DFT results

formula  space group  system  theory  electron affinity [eV]
(001) MnO4Rb surface  Pnma, #62  d_slab = 11.4 Å  hybrid DFT (HSE06)  4.91